Computed values

## thermally activated (plasma-free) ALD of CoAl on CoAl(110) exposing both Al and Co, half-cycles in the order CoH(PF3)4, Al(C2H5)3, doses: 10 Pa for 2 s then 100 Pa for 10 s, with 5 s purges
a mean-field microkinetic model on optB88-vdW//rev-vdW-DF2 (worse than guessing on published processes) results
remark: this model missed its lab check; growth from the precursor alone may be false; no growth of CoAl, with solid AlF3 favoured; that may be false, as this functional puts deposition too far uphill; not yet steady
net Al gain per ALD cycle at a substrate temperature of 200 °C: 0.00 atoms/nm²
net Co gain per ALD cycle at a substrate temperature of 200 °C: 0.016 atoms/nm²

## thermal ALD of Al3Ta on Al-terminated Al3Ta(110) from TaI5, then Al(CH3CH(CH2)CH3)3, doses: 10 Pa for 2 s then 100 Pa for 10 s, with 5 s purges
a mean-field microkinetic model on optB88-vdW//rev-vdW-DF2 (worse than guessing on published processes) results
remark: this model missed its lab check; growth from the precursor alone may be false; saturation is unsure, as dense layers rebuild the surface; the cycles deposit an excess of the co-reactant's metal, off the film's composition; the co-reactant alone keeps depositing its own metal; the outcome rests on a by-product's vapour pressure, which is very unsure
net Al gain per ALD cycle at a substrate temperature of 200 °C: 18000 atoms/nm²
net Ta gain per ALD cycle at a substrate temperature of 200 °C: 3.2 atoms/nm²

## thermal ALD of RhAl on Al/Rh-terminated RhAl(110) using RhH(PF3)4, AlI3 and H2 in sequence, doses: 10 Pa for 2 s then 100 Pa for 10 s then 100 Pa for 10 s, with 5 s purges
a mean-field microkinetic model on rev-vdW-DF2 (worse than guessing on published processes) results
remark: this model missed its lab check; growth from the precursor alone may be false; no growth of RhAl; that may be false, as this functional puts deposition too far uphill
net Al gain per ALD cycle at a substrate temperature of 400 °C: 0.035 atoms/nm²
net Rh gain per ALD cycle at a substrate temperature of 400 °C: 0.035 atoms/nm²

## Ti(C6H6)2/AlI3/H2 thermal ALD of Al3Ti (dosed in that order) on Al-terminated Al3Ti(110), doses: 10 Pa for 2 s then 100 Pa for 10 s then 100 Pa for 10 s, with 5 s purges
a mean-field microkinetic model on r2SCAN+rVV10//rev-vdW-DF2 (worse than guessing on published processes) results
remark: this model missed its lab check; the model has no sink for the precursor's carbon, so any that stays limits growth; no growth of Al3Ti, with solid TiC favoured; that may be false, as this functional puts deposition too far uphill; the lack of growth may be false, as a ligand can't leave in the model
net Al gain per ALD cycle at a substrate temperature of 100 °C: 0.00 atoms/nm²
net Ti gain per ALD cycle at a substrate temperature of 100 °C: 0.00 atoms/nm²
net Al gain per ALD cycle at a substrate temperature of 200 °C: 0.00 atoms/nm²
net Ti gain per ALD cycle at a substrate temperature of 200 °C: 0.00 atoms/nm²

## thermal atomic layer deposition of TiAl on the Al-terminated (110) surface of γ-TiAl with a Ti(CH3)Cl3/AlCl3/H2 pulse sequence, doses: 10 Pa for 2 s then 100 Pa for 10 s then 100 Pa for 10 s, with 5 s purges
a mean-field microkinetic model on rev-vdW-DF2 (worse than guessing on published processes) results
remark: this model missed its lab check; growth from the precursor alone may be false; the model has no sink for the precursor's carbon, so any that stays limits growth; saturation is unsure, as dense layers rebuild the surface; etching, with solid TiC favoured; that may be false, as this functional puts deposition too far uphill; the precursor alone deposits more if its residues can form a compound
net Al gain per ALD cycle at a substrate temperature of 400 °C: -0.75 atoms/nm²
net Ti gain per ALD cycle at a substrate temperature of 400 °C: -0.76 atoms/nm²

## thermal ALD of IrAl on Al/Ir-terminated IrAl(110) using Ir(CH2CHCH2)3, Al(CH3)2Cl and H2 in sequence, doses: 10 Pa for 2 s then 100 Pa for 10 s then 100 Pa for 10 s, with 5 s purges
a mean-field microkinetic model on optB88-vdW//rev-vdW-DF2 (worse than guessing on published processes) results
remark: this model missed its lab check; the model has no sink for the precursor's carbon, so any that stays limits growth; some by-products' volatility is assumed; no growth of IrAl; that may be false, as this functional puts deposition too far uphill
net Al gain per ALD cycle at a substrate temperature of 100 °C: 0.00 atoms/nm²
net Ir gain per ALD cycle at a substrate temperature of 100 °C: 0.00 atoms/nm²

## thermal ALD of RuAl on Al-terminated RuAl(100) from Ru(EtCp)2, then AlH3(N(CH3)3), doses: 10 Pa for 2 s then 100 Pa for 10 s, with 5 s purges
a mean-field microkinetic model on r2SCAN+rVV10//rev-vdW-DF2 (worse than guessing on published processes) results
remark: this model missed its lab check; depends on steps whose barriers are unknown; the model has no sink for the precursor's carbon, so any that stays limits growth; the cycles deposit an excess of the co-reactant's metal; the co-reactant alone keeps depositing its own metal
net Al gain per ALD cycle at a substrate temperature of 300 °C: 20 atoms/nm²
net Ru gain per ALD cycle at a substrate temperature of 300 °C: 0.00 atoms/nm²
net Al gain per ALD cycle at a substrate temperature of 400 °C: 1600 atoms/nm²
net Ru gain per ALD cycle at a substrate temperature of 400 °C: 0.0052 atoms/nm²

## thermal ALD of NiAl on Al/Ni-terminated NiAl(110) from NiCl2, then Al(CH3)3, doses: 10 Pa for 2 s then 100 Pa for 10 s, with 5 s purges
a mean-field microkinetic model on rev-vdW-DF2 (worse than guessing on published processes) results
remark: this model missed its lab check; growth from the precursor alone may be false; saturation is unsure, as dense layers rebuild the surface; self-limited growth, off the film's composition, with solid C favoured
net Al gain per ALD cycle at a substrate temperature of 300 °C: 0.012 atoms/nm²
net Ni gain per ALD cycle at a substrate temperature of 300 °C: 6.5 atoms/nm²
net Al gain per ALD cycle at a substrate temperature of 400 °C: 0.11 atoms/nm²
net Ni gain per ALD cycle at a substrate temperature of 400 °C: 6.7 atoms/nm²

## thermal ALD of CuAl2 on Al-terminated θ-CuAl2(001) from [CuI]3, then AlH3(N(CH3)3), doses: 10 Pa for 2 s then 100 Pa for 10 s, with 5 s purges
a mean-field microkinetic model on rev-vdW-DF2 (worse than guessing on published processes) results
remark: this model missed its lab check; growth from the precursor alone may be false; saturation is unsure, as dense layers rebuild the surface; unlimited, CVD-like growth from an endless supply of gas, off the film's composition; the co-reactant alone keeps depositing its own metal
net Al gain per ALD cycle at a substrate temperature of 400 °C: 1.1e+07 atoms/nm²
net Cu gain per ALD cycle at a substrate temperature of 400 °C: 7700 atoms/nm²

## thermal ALD of Al3Sc on Al/Sc-terminated Al3Sc(111) from Sc(acac)3, then Al(CH3)3, doses: 10 Pa for 2 s then 100 Pa for 10 s, with 5 s purges, acac: acetylacetonate
a mean-field microkinetic model on rev-vdW-DF2 (worse than guessing on published processes) results
remark: this model missed its lab check; the model has no sink for the precursor's carbon, so any that stays limits growth; no growth of Al3Sc, with solid C favoured; that may be false, as this functional puts deposition too far uphill; not yet steady
net Al gain per ALD cycle at a substrate temperature of 300 °C: 0.20 atoms/nm²
net Sc gain per ALD cycle at a substrate temperature of 300 °C: 0.00 atoms/nm²